Simulation summary

DFT (r2SCAN) predicts that a neutral Ni-on-P antisite defect in HfNiP (Pnma, no. 62) (24-atom cell) has a density of states within about 0.4 eV of the Fermi level of 0.495 states/eV per atom.